First-principles data

With HSE, we obtain for V substituting for Ta (15-fold site) in Ta4Cr3 (space group Cmmm) (1 in 16) a density of states within about 0.4 eV of the Fermi level of 0.572 states/eV per atom. Calculations on neutral v$_{\mathrm{Rh}}$ (11-fold site) in YRh$_{4}$Ga$_{2}$Al (space group R$\bar{3}$m, #166) (32-site supercell, all Δμ = 0 relative to the elemental phases) with r²SCAN yield a formation energy of 1.02 eV. With r²SCAN, we obtain for the (001) surface of Co5Se8 (space group F-43m) (9.7 Å film) a mean distance to the nearest neighbour of 2.255 Å, a distance between the film's outermost nuclei of 7.200 Å and a shortest distance between two atoms of 2.215 Å. With vdW-DF2, we obtain for ScSi$_{2}$TaO$_{8}$ (space group I$\bar{4}$m2, #119) a formation energy of -3.23 eV/atom. Calculations on the Zr$_{4}$Zn$_{3}$Al (110) surface (space group P4/mmm, #123) (10.8 Å thick film) with DFT-LDA yield a density of states within about 0.2 eV of the Fermi level of 1.039 states/eV per atom. With r2SCAN+SOC, we obtain for the Ba$_{2}$CuZn (11$\bar{2}$0) surface (space group R3m, #160) (8.9 Å thick film) (remark: doubtful: it includes the strain energy of another functional's geometry) a surface energy of 0.51 J/m2. Calculations on Sc4AgZn (space group P4/mmm) with PET-OMat-S (machine-learned potential) yield a bulk modulus of 64 GPa. Calculations on a neutral Ir vacancy (next to 2 Ir and 10 Ni) in Ir3Ni5 (space group Cmmm) (32-atom cell, Ni-rich) with r²SCAN yield a formation energy of 1.68 eV. Calculations on Cd$_{\mathrm{Pd}}$ (site 3 of 3) in FePd$_{3}$ (space group C2/m, #12) (1-in-24 replacement) with AM05 (remark: doubtful: it includes the strain energy of another functional's geometry) yield a substitution energy of -0.25 eV. Calculations on Ba$_{2}$MnNiAs$_{2}$N (space group P1, #1) with PBEsol+DMFT yield a theoretical band gap of 0.00 eV. With GGA-PBEsol, we obtain for YMoN$_{3}$ (space group Pmc2$_{1}$, #26) a volume of 12.7 Å³/atom. Calculations on Si substituting for As in B3As2Sb (space group I-4m2) (1 in 10) with r²SCAN yield a substitution energy of 0.58 eV. With r2SCAN+rVV10, we obtain for Pb$_{\mathrm{In}}$ in InAl$_{5}$Sb$_{6}$ (space group P3m1, #156) (1-in-4 replacement) (remark: doubtful: it includes the strain energy of another functional's geometry) a substitution energy of 1.28 eV. With r²SCAN, we obtain for neutral Li$_{\mathrm{Ge}}$ in Li$_{2}$CoGeS$_{4}$ (space group Pc, #7) (32-site supercell, all Δμ = 0 relative to the elemental phases) a formation energy of 1.98 eV. With GGA-PBEsol, we obtain for a (010)-oriented surface of monoclinic Ca2FeMoO6 (space group P2_1/c) (11.0 Å thick layer) a density of states within about 0.2 eV of the Fermi level of 0.238 states/eV per atom, a spin polarisation near the Fermi level of -90.50 % and a largest spin moment on one atom of 3.414 μB. With r²SCAN, we obtain for Hf6CrPb2 (space group P-62m) a volume of 21.5 Å³/atom. Calculations on the PdAuAg$_{4}$ (100) surface (space group C2/m, #12) (8.5 Å thick film) with AM05 (remark: doubtful: it includes the strain energy of another functional's geometry) yield a surface energy of 1.29 J/m2. Calculations on Zr$_{6}$VNiO$_{2}$ (space group Amm2, #38) with r²SCAN yield a mean distance from V to its 6 nearest neighbours of 2.755 Å. With r²SCAN, we obtain for Ta$_{3}$Nb$_{5}$W$_{6}$ (space group Amm2, #38) a density of 14.72 g/cm³, a mean distance to the nearest neighbour of 2.780 Å, a lattice constant a of 4.558 Å, a lattice constant b of 4.559 Å, a lattice constant c of 22.91 Å and a mean distance from Ta to its 14 nearest neighbours of 3.003 Å. Calculations on Y$_{4}$AlGa$_{3}$O$_{12}$ (space group P$\bar{1}$, #2) with r²SCAN yield an energy of mixing from YGaO3 and YAlO3 in the Pnma structure of 4.496 meV/atom. With r²SCAN, we obtain for La2Sc2BiSb (space group I4mm) a lattice constant a of 4.574 Å, a lattice constant c of 16.91 Å, a density of 6.554 g/cm³, a mean distance to the nearest neighbour of 3.166 Å and a shortest distance between two atoms of 3.053 Å. With HSE, we obtain for BaOsF6 (space group R-3) (remark: doubtful) a mean electron effective mass of 8.93 m_e. With HSE, we obtain for Zr$_{\mathrm{Ti}}$ (13-fold site) in Ti$_{9}$In$_{3}$O$_{2}$ (space group P$\bar{3}$m1, #164) (1-in-18 replacement) a density of states within about 0.4 eV of the Fermi level of 0.581 states/eV per atom. With DFT-LDA, we obtain for the Ag$_{4}$SnSb (110) surface (space group P4/mmm, #123) (10.5 Å thick film) a density of states within about 0.2 eV of the Fermi level of 0.267 states/eV per atom.